Calculated properties

3-atom Ta cluster on β-Si3N4(10-10) with 4.5 NH2 and 4.5 NH per nm², no reaction with the surface; r2SCAN+rVV10 (remark: this method missed its lab check; may include a change of the surface itself; rests on an intact structure that is metastable against reacting with the surface; the flat form isn't level); energy of the heaped or upright form less the flat-lying form: 0.79 eV
cluster of 3 In atoms on Si(111) with each top Si atom bonded to one CH3, no reaction with the surface; PBEsol (remark: the same calculation in r2SCAN+rVV10 missed its lab check); energy of the heaped or upright form less the flat-lying form: -0.01 eV
cluster of 5 cobalt atoms on the otherwise adsorbate-free (110) face of rutile TiO2, no reaction with the surface; r2SCAN+rVV10 (remark: this method missed its lab check; depends on the slab's thickness); energy of the heaped or upright form less the flat-lying form: -0.12 eV